First-principles data

We ran r2SCAN meta-GGA on a Si<sub>La</sub>-H<sub>i</sub> pair in A-type La<sub>2</sub>O<sub>3</sub> (charge -2, atom: O with 1 Si at 1.72 Å and 3 La at 2.50 to 2.77 Å, 1.7 Å from the defect) and found that its ground-state Bader charge of O is -1.55 e and its defect-induced change in the Bader charge on oxygen is -0.19 e. We ran r2SCAN meta-GGA on an In atom (bonded to 5 O; 3.78 Å from the defect) at an O vacancy with one H 2.4 Å away (charge -1; as H on metal; the missing O was bonded to 2 Ga and 1 Zn; the metals nearest to the vacant site are Zn at 1.4 Å, Ga at 1.4 Å, Ga at 2.0 Å, Zn at 3.4 Å and Zn at 3.7 Å) in a-InGaZnO<sub>4</sub> (cooling rate 3 K/ps) (remark: not checked against measurements; a learned potential made the glass; it may ionize in a larger cell; metals trap two of the electrons, and in HSE06 such forms are almost never as stable as charge +1; without the cell's charged background, about 0.2 eV higher per unit of positive charge; with the core hole its sign may differ) and found that its ΔE<sub>B</sub>(In 1s, initial state) with respect to the pristine-film In average is -0.02 eV and its ΔE<sub>B</sub>(In 1s, initial state) with respect to the same site in the defect-free cell is 0.10 eV. We ran RPBE on rescaled rev-vdW-DF2 geometries on oxygen interstitial in the subsurface region of NiAl(100) (Al-terminated) (adsorbate density 4.5 O nm⁻² (3/cell), lowest-energy subsurface position of the weakest-bound atom for depths down to 2.15 Å, remaining adsorbates on the surface) (remark: the same calculation in rev-vdW-DF2 missed its lab check on pure metals; the layer reconstructs the surface, and other reconstructions may be lower; a host atom moved far off its site) and found that its relative energy (on-surface oxygen taken as zero) is 2.14 eV. When an Al<sub>Hf</sub>-Cu<sub>i</sub> pair in baddeleyite-type HfO<sub>2</sub> (charge +3, spin 1/2, about C1 symmetry, nucleus: Cu with 5 O at 1.80 to 2.36 Å, 1 Al at 2.53 Å and 1 Hf at 2.68 Å, part of the defect, 3.24 Å from the atom with the most spin) is calculated with DD-PBE0 on HSE06 geometries (remark: not checked against measurements), the ⁶³Cu quadrupole coupling constant C<sub>Q</sub> is 84.6 MHz. When polar orthorhombic (Pca21) HfO<sub>2</sub> with Gd on 6.25% of the cation sites and compensating vacancies on 1.56% of the O sites (uniform cation-plane-crossing switching path through Pbcm (oxygen crosses), (001) film, ε<sub>biax</sub> = -2%, one quasirandom Hf<sub>30</sub>Gd<sub>2</sub>O<sub>63</sub> cell) is calculated with DFT-LDA (remark: the same calculation in r2SCAN+rVV10 missed its lab check; real films switch at far lower fields), the intrinsic coercive field from the maximum slope of the switching path, forward is 22.0 MV/cm and the intrinsic coercive field from max. dE/dP along the path, backward switching is 21.9 MV/cm. We ran rev-vdW-DF2//r2SCAN+rVV10 on the ligand transfer F* + HfCl4 → Cl* + HfFCl3, which hands Cl to a top Si atom (originally bonded to 3 O and 1 F) on (101) surface of α-cristobalite SiO<sub>2</sub> with 4.9 F/nm² (cell area 1.63 nm²) (remark: r2SCAN+rVV10 missed its lab check on barriers; a higher saddle may lie on the way) and found that its activation energy from the adsorbed state is 1.00 eV, its TS energy relative to separated reactants is 0.69 eV, its E<sub>a</sub>,rev (from the adsorbed products) is 0.75 eV and its effective barrier including desorption, defined as the largest rise from any state to a later state is 1.00 eV. When the intermediate in aqueous H<sub>3</sub>PO<sub>4</sub> cleavage of the Si-N bond of Si(NH<sub>2</sub>)<sub>3</sub>-NH<sub>2</sub>, a Si3N4 cluster model (no further explicit waters, etchant at 1 mol/L, associative path; at this point: adduct) is calculated with ωB97M-V/SMD//B3LYP-D4, the Wiberg bond index of the Si–N bond to the leaving group is 0.46, the IAO partial charge of the central Si is 1.73 e, the leaving N atom charge (IAO) is -0.77 e and the bond order (Wiberg) of the new Si–O linkage is 0.61. We ran r2SCAN meta-GGA on an O atom (bonded to 1 Ga and 3 Zn at 1.86 to 2.04 Å) in amorphous In-Ga-Zn oxide (In:Ga:Zn = 1:3:6) (defect-free, quenched sample 5) (remark: such values missed their lab check; a learned potential made the glass) and found that its ¹⁷O quadrupolar coupling constant C_Q is -1.17 MHz and its η (EFG) is 0.48. When an In atom (bonded to 5 O; 2.56 Å from the defect) at interstitial H (charge +1; as a hydroxyl; nearest metals In at 2.5 Å, In at 2.6 Å, Zn at 2.6 Å, In at 2.7 Å and Zn at 2.7 Å) in amorphous 5:1:3 indium-gallium-zinc oxide is calculated with HSE06 on r2SCAN geometries (remark: such values missed their lab check, which had only other elements; a learned potential made the glass), the quadrupole coupling constant C_Q of ¹¹⁵In is 255 MHz. When an O atom (bonded to 1 In and 3 Zn at 1.93 to 2.12 Å) in amorphous In-Zn mixed oxide with a molar In-to-Zn ratio of 1:1 (melt-quench model no. 6, without defects) is calculated with r2SCAN meta-GGA (remark: such values missed their lab check; a learned potential made the glass), the ¹⁷O quadrupolar coupling constant C_Q is -2.66 MHz and the η (EFG) is 0.49. When Si,Ce co-doped antipolar orthorhombic Pbca Hf<sub>0.5</sub>Zr<sub>0.5</sub>O<sub>2</sub> with 6.25% Si and 6.25% Ce on the cation sites (0 GPa, Hf<sub>14</sub>Zr<sub>14</sub>Si<sub>2</sub>Ce<sub>2</sub>O<sub>64</sub> quasirandom supercell, single configuration) is calculated with r2SCAN+rVV10, the volume per cation is 33.55 Å^3. When interstitial C in zinc-blende GaAs (F-43m) (charge +1, C2v symmetry, local vibrational mode: the 2nd highest of 2) is calculated with PBEsol at r2SCAN's lattice, the harmonic mode frequency ω (64-site supercell, Brillouin zone sampled at one point) is 766 1/cm. We ran rev-vdW-DF2 on Cp adsorbed on Si/Ti-terminated Ti5Si3(0001) (remark: the program warned about an electronic state) and found that its net charge of the adsorbed species by Bader analysis is -0.69 e, its work function change upon adsorption at one adsorbate per 1.44 nm² is -0.37 eV and its highest adsorbate normal-mode frequency (harmonic approximation) is 3153 1/cm. When the Ni-Al compound Ni<sub>3</sub>Al (Pm-3m, No. 221) (Cu₃Au-type, simple shear on the (111) plane in the [1-10] direction, other stress components relaxed) is calculated with DFT (PBEsol), the total magnetization per 4-atom cell under 16.2% shear strain is 0.00 Bohr magnetons, the total magnetization per 4-atom cell under 17.5% shear strain is 0.00 Bohr magnetons, the total magnetization per 4-atom cell under 19.2% shear strain is 0.00 Bohr magnetons and the total magnetization per 4-atom cell under 21% shear strain is 0.00 Bohr magnetons. When a single Co adatom at a B step (with a triangular microfacet) of Ir(111) is calculated with RPBE, the E(step foot) − E(terrace) is -0.601 eV. We ran LAK on r2SCAN geometries on an In atom (bonded to 6 O; 3.88 Å from the defect) at an O vacancy holding one H (charge -1; as H on metal; the missing O was bonded to 2 In and 2 Zn; nearest metals Zn at 1.7 Å, In at 1.9 Å, Zn at 2.2 Å, In at 2.4 Å and Zn at 3.3 Å) in amorphous 3:1:1 indium-gallium-zinc oxide (remark: such values missed their lab check, which had only other elements; a learned potential made the glass; it may ionize in a larger cell; metals trap two of the electrons, and in HSE06 such forms are almost never as stable as charge +1) and found that its quadrupole coupling constant C_Q of ¹¹⁵In is 234 MHz. When Re cluster with 5 atoms on Ta(110) (lowest-energy geometry found, no chemical reaction with the support) is calculated with r2SCAN+rVV10 (remark: this method missed its lab check), the E<sub>b</sub>/n relative to isolated adatoms (positive = attractive) is 0.20 eV, the E/atom above the bulk metal is 0.76 eV, the cluster binding energy per atom with respect to atoms in vacuum (> 0 if bound) is 7.20 eV and the reaction energy for dissociation into adsorbed fragments of 3 and 2 atoms is 0.98 eV. We ran HSE06 on r2SCAN geometries on an In atom (neighbours O at 2.10, 2.13, 2.15, 2.15 and 2.20 Å; nearest metal Zn at 3.24 Å; 2.14 Å from the defect) at an O vacancy (charge +2; the missing O was bonded to 2 In, 1 Ga and 1 Zn; nearest metals In at 2.1 Å, Zn at 2.3 Å, Ga at 2.5 Å, In at 2.7 Å and In at 3.4 Å) in amorphous 4:2:3 indium-gallium-zinc oxide (remark: such values missed their lab check, which had only other elements; a learned potential made the glass) and found that its quadrupole coupling constant C_Q of ¹¹⁵In is 256 MHz and its η (EFG) is 0.20. We ran r2SCAN meta-GGA on the point defect Li<sub>Al</sub> in aluminum nitride AlN (overall spin moment 1 μB when the defect charge is -1, 0 μB when it is -2) (remark: this method missed its lab check) and found that its (-/2-) charge transition level above the VBM is 1.34 eV and its (-/2-) charge transition level below the CBM is 3.56 eV. When a Zr atom (bonded to 6 O at 1.92 to 2.25 Å; 2.2 Å from the defect's centre; 4.7 Å into the amorphous Hf0.5Zr0.5O2 from the other interface) at an O vacancy (charge +2; 5.6 Å into the amorphous Hf0.5Zr0.5O2 from the interface) in a stack of amorphous Hf<sub>0.5</sub>Zr<sub>0.5</sub>O<sub>2</sub>/amorphous SiO<sub>2</sub> heterostructure is calculated with HSE06 hybrid DFT (remark: one small model of the interface; includes a wider rearrangement of the stack), the ground-state Zr partial charge from intrinsic atomic orbitals is 1.64 e. When aqueous [Ru(C2H6O7P2)(H2O)4] (octahedral, singlet, ligand bound by 2 phosphoryl O, protonated at alcohol O and phosphoryl O ×2; ligand, in any protonation state: 1-hydroxyethane-1,1-diphosphonate) is calculated with ωB97M-V/SMD//B3LYP-D4 with no outer waters, the IAO charge on Ru is 0.90 e, the IAO charge on the 1-hydroxyethane-1,1-diphosphonate ligand is -1.41 e, the average intrinsic atomic orbital (IAO) charge per coordinated water molecule is 0.13 e and the partial charge on the most positive H atom from intrinsic atomic orbital analysis is 0.435 e. We ran HSE06 ΔSCF on a Ga atom (bonded to 4 O at 1.86 to 1.89 Å; 2.9 Å from the defect's centre; 1.2 Å into the amorphous In3GaZn2O8 from the interface) at an O vacancy (charge +2; 1.1 Å into the amorphous In3GaZn2O8 from the interface) in a stack of amorphous Al<sub>2</sub>O<sub>3</sub>/amorphous In<sub>3</sub>GaZn<sub>2</sub>O<sub>8</sub> heterostructure (remark: atoms' shifts narrowly missed their lab check; one small model of the interface; includes a wider rearrangement of the stack) and found that its Ga 2p core-level shift with respect to the mean binding energy in the interior of a-In<sub>3</sub>GaZn<sub>2</sub>O<sub>8</sub> without the defect is 1.01 eV. When the etch step (*Ge)GeCl3 + H(g) → *Ge• + GeHCl3(g) (H• breaking the last Ge-Ge back bond; once the site has reacted with 2 Cl2) on (2×1)-reconstructed Si<sub>0.5</sub>Ge<sub>0.5</sub>(100) surface with each dimer atom terminated by one chlorine atom (at a site with one Ge that starts bonded to Cl at 2.17, Cl at 2.17, Cl at 2.19 and Ge at 2.57 Å, whose 2.57 Å bond breaks, 1.22 nm² cell) is calculated with r2SCAN+rVV10 (remark: includes the strain of a crowded layer; one random arrangement of the alloy), the difference in outward supercell dipole between the transition state and the starting surface (TS minus surface) is 0.11 e Å and the partial atomic charge (Hirshfeld) of the reacting H in the transition structure is 0.01 e. When the etch step (*O)(*Si)(*SiF)SiF + F2(g) → (*O)(*SiF)SiF2 + *SiF (F2 breaking the Si-Si back bond; O inserted in one of its back bonds) on F-terminated Si(100)-(2×1) (one F per dimer atom) (in-plane cell area of 1.18 nm²) is calculated with r2SCAN+rVV10, the new silicon–fluorine bond length in the product, shorter of two is 1.58 Å and the Si-F bond length formed in the reaction, product geometry, longer of two is 1.62 Å.